Compound, Case, Theory, Remark, Reaction free energy with each gas at 1 bar (200 °C) [eV]
reaction Ru(Me-amd)2(CO)2(g) + 1/2 SiH(CH3)3(g) → Ru(s) + 1/2 Si(CH3)3(N(C(CH3)(NCH3))(CH3))(g) + 2 CH3NHCHCH2(g) + 2 CO(g) + 1/2 N2(g), "Me-amd: N,N'-dimethylacetamidinate", rev-vdW-DF2, "this method missed its lab check, putting depositions too far uphill", -0.11